{"compound": "SnRbCsI6", "space_group": "F-43m", "method": "TPSS", "remark": "doubtful: it includes the strain energy of another functional's geometry", "energy of mixing from Cs2SnI6 and Rb2SnI6 in the Fm-3m structure [meV/atom]": 0.219}